* GeTiTe3, neutral Te vacancy in a sheet, 30-atom cell: HSE06 hybrid DFT average DOS within approximately ±0.4 eV of the Fermi level 0.011 states/eV per atom, total magnetic moment per cell 6 Bohr magnetons, maximum site-projected spin moment 0.998 Bohr magnetons
* trigonal Bi6Cu2SiGeSe14 (space group P3): MACE-MPA-0 (machine-learned potential) formation energy -0.3 eV/atom
* hexagonal RhZn2Ga (space group P63/mmc): r2SCAN meta-GGA volume 15 Å^3/atom
* rhombohedral La2PtSe (space group R-3m), (11-20) facet, 12.4-Å-thick slab: BEEF-vdW (remark: doubtful: it includes the strain energy of another functional's geometry) surface energy γ 0.9 J/m²
* orthorhombic YTiNO2 (space group I212121), neutral titanium vacancy (V_Ti), cell size N_atoms = 40: r²SCAN+rVV10 total magnetic moment per cell 2 Bohr magnetons, maximum site-projected spin moment 0.351 Bohr magnetons
* tetragonal Sc2FePt (space group P4/mmm): r2SCAN meta-GGA volume 16 Å^3/atom
* orthorhombic PdNi2P (space group Cmcm), (010) facet, 8.3-Å-thick slab: MVS average DOS within approximately ±0.2 eV of the Fermi level 0.594 states/eV per atom
* alpha-titanium(III) oxide, substitutional hydrogen impurity at the oxygen site (H_O), 4.17% H doping: r2SCAN meta-GGA (remark: doubtful: the average over energy may be far from the value at the Fermi level itself, and can even change the other way) average DOS within approximately ±0.4 eV of the Fermi level 0.453 states/eV per atom
* Zr6ZnSb2 (space group P-62m), (10-10) surface, 19.8 Å film: HSE06 hybrid DFT theoretical band gap Eg 0.0 eV
* hexagonal Mg3Pt2PdGa3 (space group P-62m): r²SCAN+D3(BJ)-ATM (remark: doubtful: it includes the strain energy of another functional's geometry) formation energy -0.7 eV/atom
* monoclinic Bi2AsS2 (space group C2/m), (010) facet, 4.0-Å-thick slab: r2SCAN meta-GGA theoretical min. direct gap 1.331 eV
* Ba2TiO4 (space group P21/c), Si substituting for Ti, 1 in 4: HSE06 hybrid DFT substitutional energy 0.4 eV
* rhombohedral Sr8AuN4 (space group R-3m), substitutional barium impurity at the strontium site (Ba_Sr) (site 1 of 2), 1 of 16 replaced: r2SCAN meta-GGA unit-cell parameter a 7.731 Å, unit-cell parameter c 21.70 Å, average bond length at the dopant site (3 nearest neighbors) 2.705 Å, atomic volume change ΔΩ/Ω0 0.626 %
* Cu3Ge (space group I4/mmm), (100) surface, 11.0 Å film: r2SCAN meta-GGA surface energy γ 1.3 J/m²
* rhombohedral Mg2Sc2Pt3 (space group R-3m): DFT-LDA (remark: doubtful: it includes the strain energy of another functional's geometry) formation energy -1.0 eV/atom
* orthorhombic V3SiC (space group Pnma), neutral carbon vacancy (Vac_C), cell size N_atoms = 40: GGA-PBEsol average DOS within approximately ±0.4 eV of the Fermi level 0.653 states/eV per atom